Q: What does TASK on r²SCAN geometries give for beryllium-doped BAs (F-43m) with a dopant concentration of 5.7×10²⁰ atoms/cm³ (1.56% of the boron replaced) (periodic dopants in the neutral charge state, lattice vectors of the r2SCAN-relaxed undoped host, spin-orbit effects omitted) (remark: not checked against measurements)?
A: The Fermi level depth below the valence band maximum (undoped host, rigid-band approximation, same hole concentration) is 0.285 eV and the density of states at the Fermi energy for a rigid-band model of the pristine host with equal hole density is 3.1e+21 per eV per cm³.

Q: What does DFT-r2SCAN give for GaSb (F-43m) with Sn on 3.12% of the Sb sites (5.5×10²⁰ cm⁻³) (periodic array of neutral dopants, at the undoped r2SCAN+rVV10 lattice, no spin-orbit coupling) (remark: not checked against measurements)?
A: The Fermi level depth below the valence band maximum (undoped host, rigid-band approximation, same hole concentration) is 0.254 eV and the density of states at the Fermi energy for a rigid-band model of the pristine host with equal hole density is 3.4e+21 per eV per cm³.

Task: estimate the LAK on r²SCAN geometries result for Si3Ge (P-4m2) with a substitutional Zn concentration of 7.5×10²⁰/cm³ (6.25% of Ge lattice sites) (ordered-alloy model without spin-orbit coupling, periodic arrangement of neutral dopant atoms, undoped bulk r2SCAN cell dimensions) (remark: not checked against measurements).
Answer: VBM position above EF in the charged, jellium-compensated undoped cell with the same hole count 0.419 eV

Q: What does LAK on r²SCAN geometries give for GaP (F-43m) with Zn on 3.12% of the Ga sites (7.7×10²⁰ cm⁻³) (periodic array of neutral dopants, at the undoped r2SCAN lattice, no spin-orbit coupling) (remark: not checked against measurements)?
A: The height of the valence-band maximum (VBM) above the Fermi energy is 0.198 eV and the energy difference between the conduction band edge and the Fermi level (Ec − EF) is 2.410 eV.

Q: What does TASK on r²SCAN geometries give for V-substituted Ge (Fd-3m, dopant site fraction 3.12%, dopant density 1.4×10²¹ cm⁻³) (periodic dopants in the neutral charge state, undoped r2SCAN lattice vectors, spin-orbit effects omitted, bottom of the conduction band taken at L) (remark: not checked against measurements)?
A: The Fermi level depth below the valence band maximum (undoped host, rigid-band approximation, same hole concentration) is 0.543 eV and the density of states at the Fermi energy for a rigid-band model of the pristine host with equal hole density is 4.4e+21 per eV per cm³.

Q: What does LAK on r²SCAN geometries give for zinc-doped SiGe (F-43m) with a dopant concentration of 7.3×10²⁰ atoms/cm³ (3.12% of the silicon replaced) (ordered-alloy model without spin-orbit coupling, periodic arrangement of neutral dopant atoms, undoped bulk r2SCAN cell dimensions) (remark: not checked against measurements)?
A: The VBM position above EF in the charged, jellium-compensated undoped cell with the same hole count is 0.439 eV.

Task: estimate the TASK on r²SCAN geometries result for AlP (space group F-43m) doped with Mg to 1.5×10²¹ cm⁻³ (6.25% substitution of Al) (periodic dopants in the neutral charge state, lattice vectors of the r2SCAN-relaxed undoped host, spin-orbit effects omitted) (remark: not checked against measurements).
Answer: Fermi level depth below the valence band maximum (undoped host, rigid-band approximation, same hole concentration) 0.213 eV and density of states at the Fermi energy for a rigid-band model of the pristine host with equal hole density 1.1e+22 per eV per cm³

Q: What does DFT-r2SCAN give for germanium-doped AlAs (F-43m) with a dopant concentration of 6.8×10²⁰ atoms/cm³ (3.12% of the arsenic replaced) (periodic dopants in the neutral charge state, lattice vectors of the r2SCAN-relaxed undoped host, spin-orbit effects omitted) (remark: not checked against measurements)?
A: The VBM position above EF in the charged, jellium-compensated undoped cell with the same hole count is 0.143 eV.

Task: estimate the TASK on r²SCAN geometries result for nitrogen-doped CdTe (F-43m) with a dopant concentration of 2.3×10²⁰ atoms/cm³ (1.56% of the tellurium replaced) (periodic dopant array, charge state q = 0, cell fixed to the undoped r2SCAN+rVV10 lattice, no SOC) (remark: not checked against measurements).
Answer: Fermi level depth below the valence band maximum (undoped host, rigid-band approximation, same hole concentration) 0.081 eV and density of states at the Fermi energy for a rigid-band model of the pristine host with equal hole density 4.3e+21 per eV per cm³

Task: estimate the DFT-r2SCAN result for InAs (space group F-43m) doped with Hg to 1.1×10²¹ cm⁻³ (6.25% substitution of In) (periodic dopant array, charge state q = 0, cell fixed to the undoped r2SCAN+rVV10 lattice, no SOC) (remark: not checked against measurements).
Answer: Fermi level depth below the valence band maximum (undoped host, rigid-band approximation, same hole concentration) 0.282 eV and density of states at the Fermi energy for a rigid-band model of the pristine host with equal hole density 6.3e+21 per eV per cm³

Q: What does TASK on r²SCAN+rVV10 geometries give for 2H-MoS2 (P63/mmc) substitutionally doped with antimony to 7.7×10²⁰ cm⁻³ (2.08% of the sulfur sites) (ordered uncharged dopants in a bulk layered crystal, r2SCAN+rVV10-optimized lattice of the undoped material, spin-orbit effects ignored) (remark: not checked against measurements)?
A: The VBM position above EF in the charged, jellium-compensated undoped cell with the same hole count is 0.399 eV.

Q: What does DFT-r2SCAN give for Ge (Fd-3m) with V on 0.781% of the Ge sites (3.4×10²⁰ cm⁻³) (periodic array of neutral dopants, at the undoped r2SCAN lattice, no spin-orbit coupling, conduction band edge taken at L) (remark: not checked against measurements)?
A: The VBM position above EF in the charged, jellium-compensated undoped cell with the same hole count is 0.214 eV.

Q: What does HSE06 on r²SCAN geometries give for InAlP2(P-4m2):C_P 3.12%, 6.8×10²⁰ cm⁻³ (ordered-alloy model without spin-orbit coupling, periodic arrangement of neutral dopant atoms, undoped bulk r2SCAN cell dimensions) (remark: not checked against measurements)?
A: The VBM position above EF in the charged, jellium-compensated undoped cell with the same hole count is 0.233 eV.

Q: What does DFT-r2SCAN give for carbon-doped BAs (F-43m) with a dopant concentration of 5.7×10²⁰ atoms/cm³ (1.56% of the arsenic replaced) (periodic dopants in the neutral charge state, lattice vectors of the r2SCAN-relaxed undoped host, spin-orbit effects omitted) (remark: not checked against measurements)?
A: The VBM position above EF in the charged, jellium-compensated undoped cell with the same hole count is 0.252 eV.

Task: estimate the DFT-r2SCAN result for beryllium-doped SiGe (F-43m) with a dopant concentration of 7.3×10²⁰ atoms/cm³ (3.12% of the silicon replaced) (ordered-alloy model without spin-orbit coupling, periodic arrangement of neutral dopant atoms, undoped bulk r2SCAN cell dimensions) (remark: not checked against measurements).
Answer: height of the valence-band maximum (VBM) above the Fermi energy 0.424 eV and energy difference between the conduction band edge and the Fermi level (Ec − EF) 1.116 eV

Task: estimate the LAK on r²SCAN geometries result for Si3Ge (P-4m2) with a substitutional Tl concentration of 3.8×10²⁰/cm³ (3.12% of Ge lattice sites) (ordered-alloy model without spin-orbit coupling, periodic arrangement of neutral dopant atoms, undoped bulk r2SCAN cell dimensions) (remark: not checked against measurements).
Answer: height of the valence-band maximum (VBM) above the Fermi energy 0.170 eV and energy difference between the conduction band edge and the Fermi level (Ec − EF) 0.927 eV